DFT results

Within ωB97M-V//r²SCAN+rVV10, the reaction O-Hf(NEtMe)3* + HCOOH → O-Hf(NEtMe)2(O2CH)* + HNEtMe (co-reactant's ligand exchange; following O-H* + Hf(NEtMe)4 → O-Hf(NEtMe)3* + HNEtMe; the grafted Hf is bonded to one O and one OH of the surface) on OH-terminated α-cristobalite SiO₂(101), 4.9 single SiOH/nm² (1.63 nm² supercell) (remark: not checked against measurements; includes a rearrangement after desorption; other bonds change too) is found to have a desorption energy of the gaseous product of -0.21 eV. the decomposition of surface-bound CH₃CH(CH₃)NC(CH₃)NC(CH₂)CH₃ to surface-bound CH₃CH(CH₃)NC(CH₃)NC(CH₂)CH₂ and hydrogen adatom on Cu(111) was studied in harmonic transition-state theory on optB88-vdW//rev-vdW-DF2 (remark: the same calculation in rev-vdW-DF2 missed its lab check on barriers), where its log10 of the forward rate constant in s⁻¹ (200 °C) equals 2.7, its log10 of the forward rate constant in s⁻¹ (300 °C) equals 4.5, its log10 of the forward rate constant in s⁻¹ (400 °C) equals 5.7 and its log10 of the backward rate constant in s⁻¹ (300 °C, per site at unit coverages) equals 7.4. Within RPBE//r²SCAN+rVV10, the etch step (*Si)GeH2F + HF(g) + H2O(g) → *SiH + GeH2F2(g) + H2O(g) (HF breaking the last Ge-Si back bond, with H2O as the proton's relay) on Si(111):H (1 H per top Si) (cell area 1.15 nm²) (remark: not checked against measurements) is found to have a co-adsorption energy of both molecules before reaction (negative if bound) of -0.37 eV, a reaction energy (from the separated reactants to the separated products) of -0.39 eV, a reaction energy (from the separated reactants to the adsorbed products, before desorption) of -0.31 eV and a desorption energy of both gaseous products of -0.08 eV. Within HSE06 on r²SCAN geometries, an In atom (bonded to 5 O; 3.91 Å from the defect) at an O vacancy (charge +2; the missing O was bonded to 3 In; nearest metals In at 2.4 Å, In at 2.6 Å, In at 2.8 Å, In at 3.8 Å and In at 3.9 Å) in amorphous In2O3 (remark: such values missed their lab check, which had only other elements; a learned potential made the glass) is found to have a quadrupole coupling C_Q of ¹¹⁵In of 255 MHz. OsTaTe₄ [Pmn2₁, #31] (cell setting with a < b < c) was studied in DFT-r2SCAN (remark: without dispersion, so weakly bound layers or chains may lie too far apart), where its lattice constant a equals 3.777 Å, its lattice constant b equals 12.452 Å and its lattice constant c equals 14.016 Å. The reaction O-H* + MoO2Br2 → O-MoO2Br* + HBr at a full inhibitor layer of acetic acid (bound by AcOH + OH* → C2H3O2* + H2O; 5.4 per nm²) on amorphous Al2O3 with 7.2 OH per nm² (1.11 nm² cell) was studied in HSE06-D3(BJ)//r²SCAN+rVV10 (remark: not checked against measurements; one patch of a glass that a learned potential made; the reference layer relaxed to a lower form; the slab has a lower form), where its transition-state energy (relative to the separated reactants) equals 0.83 eV, its activation barrier (from the adsorbed state) equals 1.84 eV, its shift of the transition-state energy by the inhibitor (inhibited less uninhibited surface, each at its best site) equals 1.99 eV and its reaction energy (from the separated reactants to the separated products) equals 0.99 eV. An O atom (bonded to 1 In and 2 Ga; 3.34 Å from the defect) at an O vacancy (charge 0; the missing O was bonded to 2 Ga and 1 Zn; nearest metals Zn at 1.5 Å, Ga at 1.5 Å, Ga at 2.6 Å, In at 3.3 Å and In at 3.8 Å) in low-density a-InGaZnO₄ (ρ = 5.24 g/cm³) was studied in LAK on r²SCAN geometries (remark: such values missed their lab check; a learned potential made the glass; includes a lasting rearrangement of the glass), where its quadrupole coupling C_Q of ¹⁷O equals 3.53 MHz. Within RPBE//rev-vdW-DF2, the surface step SiH₃OC(CH₃)(CHC(CH₃)(O))* → SiH₂OC(CH₃)(CHC(CH₃)(O))* + H* on the Ir(111) surface (remark: not checked against measurements; a lower, chelated state may have been missed; a pose with a barely broken bond is lower) is found to have a reaction energy (each species adsorbed separately) of -1.59 eV. Within transition-state theory with Eckart tunneling on r²SCAN-D4//ωB97X-D3(BJ), the gas-phase conversion of SnCl₂ to Sn(HCOO)Cl via protonolysis by HCOOH with release of HCl (remark: the same calculation in ωB97M-V missed its lab check on rates) is found to have a log10 of the rate constant in cm³ molecule⁻¹ s⁻¹ (100 °C, high-pressure limit) of -14.0, a log10 of the rate constant in cm³ molecule⁻¹ s⁻¹ (200 °C, high-pressure limit) of -14.0, a log10 of the rate constant in cm³ molecule⁻¹ s⁻¹ (300 °C, high-pressure limit) of -14.0 and a log10 of the rate constant in cm³ molecule⁻¹ s⁻¹ (400 °C, high-pressure limit) of -14.0. A surface N atom (bonded to 2 H and Si, and to C of the adsorbate; donating 2 H bonds to N; 0.1 Å below the adsorbate-free surface's top heavy atom) beside intact adsorbed hexafluoroacetylacetone (enol) on β-Si₃N₄ (0001) facet functionalized with NH₂ at 6.0/nm² and NH at 6.0/nm² (adsorbed at a surface density of 0.67 × 10¹⁴ per cm²) was studied in HSE06 ΔSCF on r²SCAN+rVV10 geometries (remark: its lab check passed, but had no case like this; at best metastable, as a reacted form is lower), where its core-level N 1s binding energy (from the vacuum level of the adsorbate-free surface, calibrated to one measured line) equals 403.98 eV and its core-level N 1s binding-energy shift (relative to the substrate's own line) equals 3.55 eV. Within transition-state theory on optB88-vdW//r²SCAN+rVV10, tetrakis(ethylmethylamido)hafnium adsorbed on a full inhibitor layer of butanal (bound by butanal → C4H7O* + ½ H2; 4.0 per nm²) on clean W(110) (1.48 nm² supercell, gas pressure 10 Pa) (remark: not checked against measurements; with estimated vibrations) is found to have a log10 of the equilibrium fractional coverage by the intact molecule, ignoring reactions (250 °C) of -8.6. An O atom (bonded to 2 In and 1 Zn; 1.75 Å from the defect) at interstitial H (charge +1; as a hydroxyl; nearest metals Zn at 2.2 Å, In at 2.5 Å, In at 2.6 Å, In at 2.7 Å and In at 2.9 Å) in non-crystalline In–Ga–Zn oxide with [In]:[Ga]:[Zn] = 10:1:1 was studied in DFT-r2SCAN (remark: not checked against measurements; a learned potential made the glass; without the cell's charged background, about 0.2 eV higher per unit of positive charge; with the core hole its sign may differ), where its initial-state O 1s binding-energy shift (relative to its element's mean in the defect-free film) equals -0.20 eV and its initial-state O 1s binding-energy shift (relative to the same atom without the defect) equals 0.40 eV. a pair of neutral Ne and Ga atoms in vacuum (lowest electronic state found, relative to the separated-atom limit) was studied in scalar-relativistic CCSD(T) (remark: not checked against measurements), where its interaction energy (0.45 Å apart) equals 843.0 eV, its interaction energy (0.5 Å apart) equals 619.1 eV, its interaction energy (0.6 Å apart) equals 355.3 eV, its interaction energy (0.8 Å apart) equals 135.1 eV, its interaction energy (0.9 Å apart) equals 81.37 eV and its interaction energy (1 Å apart) equals 48.97 eV. zinc blende AlN with Zn on 8.33% of the cation sites and Ta on 4.17% of the cation sites (stress-free, one quasi-random Al42Zn4Ta2N48 cell) was studied in r²SCAN+rVV10 (remark: not checked against measurements), where its energy relative to the wurtzite phase equals 82.1 meV per formula unit. Within DFT-r2SCAN, Pca2_1 ZrO₂:(Al,Y) with 3.12% Al and 3.12% Y on the cation sublattice and 1.56% charge-compensating V_O on the O sublattice (relaxed lattice parameters and positions (zero stress), one Zr₃₀AlYO₆₃ SQS, no configurational averaging) (remark: not checked against measurements) is found to have a lattice constant a of 5.293 Å, a lattice constant b of 5.080 Å and a lattice constant c of 5.113 Å. splitting of Mo(C₂H₅)Br₃* into co-products MoBr₃* and C₂H₅* on the (110) face of molybdenum was studied in rev-vdW-DF2 (remark: this method missed its lab check; a lower path, on which other bonds change too, may exist; no saddle was found on the path; a reactant or product has no intact minimum; further bonds break past the saddle), where its energy of the proposed path's top above the adsorbed reactant equals 0.44 eV. gaseous ScFCl2 (name: dichlorofluoroscandium) was studied in ωB97X-D3(BJ), where its Hirshfeld charge on the Sc atom equals 0.80 e, its Hirshfeld charge on the F atom equals -0.30 e and its Hirshfeld charge on each Cl atom equals -0.25 e. Ni₆Lu₃Si₂ [Im-3m, #229] (DFT-r2SCAN optimised crystal structure) was studied in r²SCAN + SOC + Boltzmann transport with a constant mean free path (remark: the same calculation in r2SCAN missed its lab check), where its ordinary weak-field Hall coefficient at 295 K (negative if electron-like) equals -13.9 ×10⁻¹⁰ m³/C. a pair of neutral Ne and Fe atoms in vacuum (CM-frame energies, classical scattering off the repulsive wall of the lowest electronic state found) was studied in scalar-relativistic LDA (remark: not checked against measurements), where its momentum-transfer cross section (at 100 eV) equals 2.48 Å², its momentum-transfer cross section (at 300 eV) equals 1.37 Å², its momentum-transfer cross section (at 1000 eV) equals 0.657 Å² and its momentum-transfer cross section (at 3000 eV) equals 0.301 Å². Within DFT-r2SCAN, P substituting for Si at the (131) twin boundary in C54 TiSi2 (substituting for Si 1.5 Å from the boundary plane, one solute atom per 0.73 nm², with a the shortest axis and c the longest) (remark: not checked against measurements) is found to have a segregation energy from a substitutional site in bulk TiSi2 (negative if bound) of -0.09 eV. Within r²SCAN+rVV10, Y-substituted AlN in the layered hexagonal phase, kept flat, with Y at 16.7% cation-site occupancy (in-plane lattice fixed to that of wurtzite (0001) at +3% biaxial strain, one Al₄₀Y₈N₄₈ special quasirandom structure) (remark: not checked against measurements) is found to have a lattice constant a of 3.321 Å and a lattice constant c of 4.483 Å. Zn dissolved in scandium trialuminide (Al₃Sc) [Pm-3m, #221] (chemical-potential range limited by precipitation of the pure elements or by vacancies forming spontaneously, without other compounds as competing phases) was studied in optB86b-vdW on r²SCAN geometries (remark: the same calculation in r2SCAN missed its lab check), where its equilibrium activation energy of diffusion by Al vacancies, from its most stable site (Al-rich) equals 2.45 eV and its equilibrium activation energy of diffusion by Al vacancies, from its most stable site (Sc-rich) equals 1.81 eV. Within LAK on r²SCAN geometries, an O atom (bonded to 2 In, 1 Ga and 1 Zn; 3.22 Å from the defect) at interstitial H (charge -1; as H on metal; nearest metals In at 1.9 Å, Zn at 1.9 Å, Zn at 3.0 Å, In at 3.1 Å and In at 3.3 Å) in non-crystalline In–Ga–Zn oxide with [In]:[Ga]:[Zn] = 5:1:6 (remark: such values missed their lab check; a learned potential made the glass; usually not the lowest form at this charge) is found to have a quadrupole coupling C_Q of ¹⁷O of -2.94 MHz. Within r²SCAN+rVV10, Si₂H₆ adsorbed at the bare (100) face of cubic TaN, distorted (not dissociated, surface concentration 0.65E14 cm-2) (remark: distant slab atoms move, so it may depend on the cell's size; the thin slab distorts; the surface is metastable, as it has a lower form; at best metastable, as a reacted form is lower in r2SCAN+rVV10) is found to have a deformation energy of the surface of 0.44 eV, a deformation energy of the adsorbate of 3.22 eV, an interaction energy of the deformed adsorbate and surface of -5.17 eV and a nonlocal dispersion term of the adsorption energy of -0.43 eV. The reaction PH3(g) → PH2* + H* (dissociative adsorption) at the two atoms of one dimer (bare Ge and bare Ge) on clean Ge(001)-2x1 with its in-plane lattice constant changed by −1.5% (2.48 nm² supercell) was studied in transition-state theory on rev-vdW-DF2//r²SCAN+rVV10 (remark: r2SCAN+rVV10 missed its lab check on barriers), where its log10 of the rate of crossing the barrier in s⁻¹ (from the gas at 1 Torr, per free site, 300 °C) equals 1.2, its log10 of the rate of crossing the barrier in s⁻¹ (from the gas at 1 Torr, per free site, 400 °C) equals 1.3, its log10 of the rate of crossing the barrier in s⁻¹ (from the gas at 1 Torr, per free site, 500 °C) equals 1.5, its log10 of the rate constant of crossing the barrier in s⁻¹ (from the adsorbed state, 300 °C) equals 5.0, its log10 of the rate constant of crossing the barrier in s⁻¹ (from the adsorbed state, 400 °C) equals 6.1 and its log10 of the rate constant of crossing the barrier in s⁻¹ (from the adsorbed state, 500 °C) equals 6.9. Within PBE0-D3(BJ)//ωB97X-D3(BJ), gaseous NiCl2(NHMe2) (name: dichloro(dimethylamine)nickel) (remark: not checked against measurements; a ground state's spin is unsure) is found to have an adiabatic ionization energy (the cation is in loosely held pieces) of 9.17 eV. An O atom (bonded to 4 In; 2.64 Å from the defect) at an O vacancy holding two H (charge +2; as one H on metal and a hydroxyl; the missing O was bonded to 3 In and 1 Ga; nearest metals In at 2.2 Å, In at 2.2 Å, In at 2.3 Å, Ga at 2.4 Å and In at 3.1 Å) in amorphous In-Ga-Zn oxide (In:Ga:Zn = 4:1:1) was studied in HSE06 on r²SCAN geometries (remark: such values missed their lab check; a learned potential made the glass), where its quadrupole coupling C_Q of ¹⁷O equals -2.30 MHz. aqueous-phase scission of the silicon–oxygen bond in Si(OH)₂F-OSi(OH)₃ (a molecular model for SiO₂) by the OH⁻ ion (plus 6 explicit H2O, etchant conc. 1 M, proceeding associatively) was studied in ωB97M-V/SMD//B3LYP-D4 (remark: this method missed its lab check; the change with temperature is unreliable), where its Gibbs energy barrier at 80 °C (largest rise from the reactants or any minimum reached first) equals 43.2 kJ/mol and its log10 of the Eyring rate per bond in s⁻¹ (80 °C, 1 mol/L of etchant) equals 6.5. the gas-phase reaction SnH3(NiPr2) → SnH4 + iPrN=CMe2 was studied in ωB97M-V//PBE0-D3(BJ) (remark: not checked against measurements), where its reaction enthalpy at 298 K equals 51.2 kJ/mol, its Gibbs energy of reaction at 298 K and 1 bar equals 3 kJ/mol, its Gibbs energy of reaction at 500 K and 1 bar equals -30 kJ/mol and its Gibbs energy of reaction at 700 K and 1 bar equals -63 kJ/mol. Within rev-vdW-DF2, AlCl₃* → AlCl₂* + Cl* on Al/Rh-terminated RhAl(110) (remark: this method missed its lab check; it probably has a faster way to split; the top lies below the separated reactants or products) is found to have an activation barrier from the adsorbed reactant of -0.01 eV and an energy of the transition state relative to the gas-phase reactant of -1.95 eV. NH₃ over fluorinated m-ZrO₂(001) (7.5 F_br per nm²) (not dissociated, surface concentration 0.93E14 cm-2) was studied in r²SCAN+rVV10, where its deformation energy of the surface equals 0.21 eV, its deformation energy of the adsorbate equals 0.01 eV, its interaction energy of the deformed adsorbate and surface equals -1.69 eV, its nonlocal dispersion term of the adsorption energy equals -0.15 eV, its zero-point energy change on adsorption equals 0.13 eV and its highest harmonic wavenumber of the adsorbate equals 3568 cm-1. Within rev-vdW-DF2, N(CH₃)₃/Ru(0001) (remark: this method missed its lab check) is found to have an adsorption energy (negative if bound) of -1.30 eV and a formation energy (against CH4(g), NH3(g) and H2(g)) of 1.32 eV.